formula & space group & case & functional & remark & formation enthalpy [eV] \\
\hline
ZrGaAl & Pnma & neutral Al-on-Zr antisite, 24-atom cell, from the pure elements & HSE06 & doubtful: it includes the strain energy of another functional's geometry & 3.20 \\
Y2CuSe & P21/m & neutral Y interstitial, 32-atom cell, from the pure elements & r2SCAN+SOC & doubtful: it includes the strain energy of another functional's geometry & 3.74 \\
ordered CdS$_{0.625}$Te$_{0.375}$ & No. 8 & neutral vacancy on the Te sublattice (V$_{\mathrm{Te}}$) (site 3 of 3), 32-atom host supercell, chemical potentials taken from the elemental phases & r2SCAN+D4+SOC & doubtful: it includes the strain energy of another functional's geometry & 2.42 \\
ordered Mg$_{0.5}$Cd$_{0.5}$Se$_{0.75}$Te$_{0.25}$ & No. 8 & neutral Cd self-interstitial (Cd$_{\mathrm{i}}$), 32-atom host supercell, chemical potentials taken from the elemental phases & GAM & doubtful: it includes the strain energy of another functional's geometry & 2.95 \\
Co2AuS4 & I41/amd & neutral Au vacancy, 28-atom cell, from the pure elements & r2SCAN+rVV10 & doubtful: it includes the strain energy of another functional's geometry & 1.07 \\
Y$_2$GaSi$_2$ & No. 127 & neutral H in an interstitial position (H$_{\mathrm{i}}$), 30-atom host supercell, chemical potentials taken from the elemental phases & mBEEF & doubtful: it includes the strain energy of another functional's geometry & 0.36 \\
In$_2$B$_2$PAs$_3$ & No. 8 & neutral As on the B site (As$_{\mathrm{B}}$) (site 1 of 2), 32-atom host supercell, chemical potentials taken from the elemental phases & PET-OMat-S (machine-learned potential) & - & 0.09 \\
ZrGa$_2$Al & No. 119 & neutral Zr on the Al site (Zr$_{\mathrm{Al}}$), 36-atom host supercell, chemical potentials taken from the elemental phases & PBEsol & - & 1.00 \\
ordered Mg$_{0.5}$Cd$_{0.25}$Zn$_{0.25}$Te & No. 8 & neutral Mg on the Cd site (Mg$_{\mathrm{Cd}}$), 32-atom host supercell, chemical potentials taken from the elemental phases & SevenNet-0 (machine-learned potential) & - & -0.83 \\
ScRh$_3$B$_4$ & No. 176 & neutral vacancy on the Rh sublattice (V$_{\mathrm{Rh}}$), 32-atom host supercell, chemical potentials taken from the elemental phases & PET-OMAD-S (machine-learned potential) & - & 3.42 \\
IrCu$_2$Al$_3$ & No. 123 & neutral Al on the Ir site (Al$_{\mathrm{Ir}}$), 24-atom host supercell, chemical potentials taken from the elemental phases & HSE06 & doubtful: it includes the strain energy of another functional's geometry & 2.94 \\
L12 ScIr3 & Pm-3m & neutral Sc vacancy, 32-atom cell, Sc-rich & HSE06 & doubtful: it includes the strain energy of another functional's geometry & 5.58 \\